DFT results

The reaction O-H* + BCl3 + NH3 → O-BCl2* + NH3·HCl (first ligand exchange) on hydroxylated α-cristobalite SiO₂(101) (single silanols, 4.9 OH/nm²) (A_cell = 1.63 nm²) was studied in RPBE//r²SCAN+rVV10 (remark: not checked against measurements), where its joint adsorption energy of both molecules before reaction, negative if bound equals -0.07 eV and its pre-desorption reaction energy E_rxn (vs. separated reactants) equals -1.06 eV. Within HSE06-D3(BJ)//r²SCAN+rVV10, the etch step (*N)(*O)2Si(NH2) + HF(g) + H2O(g) → (*N)(*O)2SiF + H2O(g) + NH3(g) (HF replacing NH2, with H2O as the proton's relay) on amorphous Si₂N₂O with 1.7 × 10¹⁴ NH₂/cm², 3.4 × 10¹⁴ OH/cm² and 3.4 × 10¹⁴ NH/cm² (1.18 nm² slab cell, reaction at the Si with starting bonds of 1.63 and 1.64 Å to O and 1.71 and 1.72 Å to N, of which the 1.71 Å one is cleaved) (remark: not checked against measurements; one patch of a glass that a learned potential made; one site of one small amorphous model; the surface is metastable, as it has a lower form) is found to have a pre-reaction coadsorption energy of the two molecules (negative values indicate binding) of -1.58 eV. The etch step (*N)2(*NH)Si(OH) + H2O(g) + H2O(g) → (*N)(*NH)Si(OH)2 + *NH + H2O(g) (H2O breaking the Si-N back bond (to *N), with a second H2O as the proton's relay) on β-Si₃N₄(0001) slab capped with 6.0 NH₂/nm² and 6.0 NH/nm² (A_cell = 1.50 nm²) was studied in RPBE//r²SCAN+rVV10 (remark: not checked against measurements), where its pre-reaction coadsorption energy of the two molecules (negative values indicate binding) equals -0.43 eV, its ΔE_rxn with reactants and products at infinite separation equals 1.79 eV, its reaction energy ΔE at the most favourable site found (isolated reactants to isolated products) equals 0.53 eV and its energy change on forming the adsorbed products from the separated reactants equals 1.74 eV.